Compound; Symmetry; Case; Method; Distance from Cu to its farthest first-shell neighbor [Å]; Dilatation ΔV/V [%]
SnCdCu2STe3; Cm; under 2 GPa; DFT (r2SCAN); 2.262; -3.391